DFT results

Within r2SCAN, the (110) surface plane of RhPdZnAl (P4mm) (6.4 Å thin film) is found to have an E_vac − EF of 4.7 eV. A Mn(Ge) center (site 5 of 7) in Ge7C5 (Cm) (sublattice concentration 1/21) was studied in LDA, where its electronic DOS in a window of about ±0.4 eV centered on the Fermi energy equals 0.200 states/eV per atom, its spin polarization near the Fermi level equals -2.96 %, its net spin magnetisation per cell equals 3.425 μ_B and its largest local magnetic moment (spin contribution) equals 3.434 μ_B. A V(Sn) (q = 0) center in a sheet of Sn2HfF8 (33-atom supercell, elemental reference states) was studied in r2SCAN, where its ΔEf equals 2.5 eV. The (10-10) surface plane of AuZn5 (P-62m) (8.2 Å thin film) was studied in r²SCAN+SOC (remark: doubtful), where its electronic DOS in a window of about ±0.2 eV centered on the Fermi energy equals 0.282 states/eV per atom. In5GaP4As2 (P3m1) was studied in HSE06, where its calculated largest eigenvalue gap in the neighborhood of the Fermi level equals 0.963 eV and its calculated energy separation between the highest filled and lowest empty states equals 0.963 eV. The (100) surface of YGa4 (Imma) (6.6 Å film) was studied in r2SCAN (remark: doubtful), where its electronic DOS in a window of about ±0.2 eV centered on the Fermi energy equals 0.312 states/eV per atom. Within HSE03+SOC, the (11-20) surface plane of TiIrPt (P63/mmc) (8.7 Å thin film) is found to have a calculated bandgap of 0.0 eV. AuBi2Sb (R-3m) was studied in SevenNet-l3i5 (machine-learned potential), where its isotropic shear modulus μ (Hill approximation) equals 15.12 GPa, its aggregate Young's modulus Y (VRH) equals 41.74 GPa, its C11 equals 77.43 GPa, its C12 equals 41.68 GPa, its C13 equals 53.48 GPa and its C33 equals 69.73 GPa. TiAl6 (C2/m) was studied in LDA, where its electronic DOS in a window of about ±0.2 eV centered on the Fermi energy equals 0.695 states/eV per atom. Within HSE06, the (110) surface plane of rutile-type MoO2 (3.5 Å thin film) is found to have a calculated bandgap of 0.0 eV. The (10-11) surface plane of Be2Zr (P6/mmm) (9.2 Å thin film) was studied in r2SCAN, where its electronic DOS in a window of about ±0.2 eV centered on the Fermi energy equals 0.533 states/eV per atom. Within r2SCAN, the (11-20) surface plane of LaZrPd2Sb2 (P-3m1) (9.1 Å thin film) is found to have a γ_surf of 1.1 J m-2.